First-principles data

## WCo4Pt (F-43m)
TM results
remark: doubtful
formation energy from the elements: 0.0 eV per atom

## tricalcium diphosphide (P63/mmc)
GW (G0W0@r2SCAN) results
strong optical absorption onset E_onset at 10 μm⁻¹: 3.513 eV
R(589 nm): 17.45 %
refractive index at 589 nm: 2.435
extinction coefficient κ (λ = 589 nm): 0.000
refractive index at 193 nm: 1.917
extinction coefficient κ (λ = 193 nm): 1.610

## Ca2AlCrF10 (P-1), at 6 GPa
AM05 results
largest local magnetic moment (spin contribution): 2.720 μB

## CH3F2NOS (P-1), under 2 GPa pressure
DFT-LDA results
remark: doubtful
directional harmonic mean hole mass ⟨1/m_h*⟩⁻¹: 4.683 m₀

## YbMn2Sn2 (I4/mmm), on the lattice of YbMn2Ge2
PBEsol+SOC results
remark: 4f moments left out
net magnetization: 0.8 μB per atom

## Rb2SeCl4Br2 (I4/mmm)
HSE06 hybrid DFT results
formation energy from the elements: -1.1 eV per atom

## Sn3ZnO4 (Amm2)
DFT-LDA results
remark: doubtful: it includes the strain energy of another functional's geometry
formation energy from the elements: -1.4 eV per atom

## Ta2Ir5Rh (Amm2)
PET-OMat-S (machine-learned potential) results
formation energy from the elements: -0.7 eV per atom